Calculated properties

initially clean rutile SnO$_2$(110) with 3.1 adsorbed HCl molecules per nm² (lateral cell area of 1.29 nm²) was studied in HSE06//r2SCAN+rVV10 (remark: sensitive to the slab's thickness), where its highest occupied level of the slab's upper half (relative to vacuum) equals -8.60 eV and its lowest unoccupied level of the slab's upper half (relative to vacuum) equals -5.45 eV.
Within HSE06//r2SCAN+rVV10, initially bare Si0.5Ge0.5(100), with buckled dimers (p(2×2)), after adsorbing 13.1 F per nm² (lateral cell area of 1.23 nm²) (remark: a rebuilt layer, which a real surface needn't reach; one random arrangement of the alloy; r2SCAN+rVV10 missed its lab check on level shifts) is found to have a highest occupied level of the slab's upper half (relative to vacuum) of -6.71 eV and a lowest unoccupied level of the slab's upper half (relative to vacuum) of -5.44 eV.